Calculated properties

| compound | system | method | remark | segregation energy from its most stable site in bulk Cu (negative if bound) (most stable site) [eV] |
|---|---|---|---|---|
| Ni in fcc Cu (at the Σ3 (112)[1-10] STGB) | solute concentration per unit boundary area: 1.6 nm⁻² | DFT-PBEsol | the same calculation in r2SCAN missed its lab check; the solute's site lies off the boundary plane | -0.01 |